We ran PET-OMat-S (machine-learned potential) on TaScPb2S6 (C2/m, No. 12) ([100] axis strained uniaxially by +1%) and found that its cell volume per atom is 23.2 Å³/atom.

When Ga3AsSb2 (Imm2, No. 44) is calculated with PBEsol, the cell volume per atom is 26.6 Å³/atom.

We ran PBEsol on Cd4S3Se (P3m1) (remark: without LO-TO splitting) and found that its top zone-centre optical mode is 292 cm-1.

When CaPbSn2O6 (Amm2) (at 8 GPa) is calculated with PBE, the calculated direct gap Eg,dir is 2.780 eV.